Calculated properties

r2SCAN + T-matrix and Boltzmann transport run on 3C-SiC (F-43m, no. 216), Pb_C, neutral charge state, defect density 1×10²⁰ cm⁻³ (remark: this method missed its lab check) finished: phonon thermal conductivity at 300 K with the defect's mass mismatch but unchanged force constants = 162 W m⁻¹ K⁻¹, LTC at 300 K with the defect modelled solely by changes in interatomic force constants = 298 W m⁻¹ K⁻¹
PBEsol (partly with r2SCAN force constants) + T-matrix and Boltzmann transport run on wurtzite AlN, C_i, direction-averaged, q = -2, n_def = 1e20 cm⁻³, carrier-phonon scattering not included (remark: the same calculation in r2SCAN missed its lab check on dopants that give free carriers; the defect's scattering is probably a little low; from a small supercell, whose images affect the defect strongly) finished: phonon thermal conductivity at 300 K including only the defect's force-constant perturbation and not its mass = 130 W m⁻¹ K⁻¹